{"compound": "tetragonal polymorph of Hf₀.₅Zr₀.₅O₂ (P42/nmc) with silicon replacing 12.5% of the host cations", "system": "stress-free, one quasi-random Hf14Zr14Si4O64 cell", "method": "PBEsol", "remark": "the same calculation in r2SCAN+rVV10 missed its lab check; the tetragonal cell is distorted, and is tetragonal only on average", "energy relative to the antipolar Pbca phase [meV per formula unit]": -121.5}